DFT results

compound & space group & case & theory & mean distance from N to 4 Si neighbours (for the defect's N) [Å] \\
\hline
4H-SiC & P63mc & S on C's site next to interstitial N, 4H polytype, charge -1, Cs symmetry & RPBE at r2SCAN's lattice & 1.786 \\